monoclinic (P21/c) ZrO2 with Sr on 6.25% of the cation sites and Ta on 12.5% of the cation sites, stress-free, one quasi-random Zr26Ta4Sr2O64 cell; r2SCAN (remark: not checked against measurements); orientationally averaged ε∞ 4.87
monoclinic (P21/c) HfO2 with C on 3.12% of the anion sites and compensating vacancies on 3.12% of the O sites, stress-free, Hf32C2O60 cell; r2SCAN+rVV10 (remark: not checked against measurements); orientationally averaged ε∞ 4.76
polar orthorhombic (Pca21) ZrO2 with C on 3.12% of the anion sites and compensating vacancies on 3.12% of the O sites, stress-free, Zr32C2O60 cell; PBEsol (remark: not checked against measurements); orientationally averaged ε∞ 5.83
La/Cl co-substituted tetragonal Hf0.5Zr0.5O2 of space group P42/nmc, with La on 6.25% of cation sites and Cl on 3.12% of anion sites, stress-free, one quasi-random Hf15Zr15La2O62Cl2 cell; HSE06 (remark: not checked against measurements; the tetragonal cell is distorted, and is tetragonal only on average); orientationally averaged ε∞ 4.54
Pca2₁ ZrO2 with 6.25% Nd on cation sites, compensated by vacancies on 1.56% of O sites, (111) film at -2% biaxial strain, one quasi-random Zr30Nd2O63 cell; r2SCAN+rVV10 (remark: not checked against measurements); orientationally averaged ε∞ 4.99
P42/nmc HfO2 containing 3.12 cation% Ca, compensating O vacancies on 1.56% and further uncompensated O vacancies on 3.12% of the O sites, stress-free, one quasi-random Hf31CaO61 cell; HSE06 (remark: not checked against measurements; the tetragonal cell is distorted, and is tetragonal only on average); orientationally averaged ε∞ 4.67
Hf0.5Zr0.5O2 with the monoclinic P21/c structure and dual cation substitution by Si (6.25%) and Ce (6.25%), stress-free, one quasi-random Hf14Zr14Si2Ce2O64 cell; HSE06 (remark: not checked against measurements); orientationally averaged ε∞ 4.35
tetragonal (P42/nmc) HfO2 with Al on 9.38% of the cation sites and V on 9.38% of the cation sites, stress-free, one quasi-random Hf26Al3V3O64 cell; LDA (remark: not checked against measurements; the tetragonal cell is distorted, and is tetragonal only on average); orientationally averaged ε∞ 5.32
terbium-doped Hf0.5Zr0.5O2, monoclinic P21/c polymorph, 6.25% cation-site substitution, 1.56% of O sites vacant as compensation, stress-free, one quasi-random Hf15Zr15Tb2O63 cell; LDA (remark: not checked against measurements); orientationally averaged ε∞ 5.05
monoclinic (P21/c) ZrO2 where Al occupies 6.25% of the cation sites and Cl occupies 3.12% of the anion sites, stress-free, one quasi-random Zr30Al2O62Cl2 cell; HSE06 (remark: not checked against measurements); orientationally averaged ε∞ 4.46
monoclinic (P21/c) Hf0.25Zr0.75O2 with Ti on 3.12% of the cation sites, stress-free, one quasi-random Zr24Hf7TiO64 cell; LDA (remark: not checked against measurements); orientationally averaged ε∞ 5.30
tetragonal P42/nmc Hf0.75Zr0.25O2 with Ba substituting 6.25% of the cation sites and charge-compensating vacancies on 3.12% of the O sites, stress-free, one quasi-random Hf23Zr7Ba2O62 cell; PBEsol (remark: not checked against measurements; the tetragonal cell is distorted, and is tetragonal only on average); orientationally averaged ε∞ 5.15
cation-codoped polar orthorhombic ZrO2 containing Si (3.12% of cation sites) and Ti (3.12% of cation sites), stress-free, one quasi-random Zr30SiTiO64 cell; HSE06 (remark: not checked against measurements; the polar phase is strongly distorted); orientationally averaged ε∞ 4.65
HfO2 with the monoclinic P21/c structure and dual cation substitution by La (3.12%) and V (3.12%), stress-free, one quasi-random Hf30LaVO64 cell; LDA (remark: not checked against measurements); orientationally averaged ε∞ 5.19
monoclinic (P21/c) ZrO2 with Zn on 6.25% of the cation sites and Mo on 6.25% of the cation sites, stress-free, one quasi-random Zr28Zn2Mo2O64 cell; HSE06 (remark: not checked against measurements); orientationally averaged ε∞ 4.65
monoclinic (P21/c) Hf0.5Zr0.5O2 with Al on 6.25% of the cation sites, Ti on 3.12% of the cation sites and compensating vacancies on 1.56% of the O sites, stress-free, one quasi-random Zr15Hf14Al2TiO63 cell; r2SCAN (remark: not checked against measurements); orientationally averaged ε∞ 4.63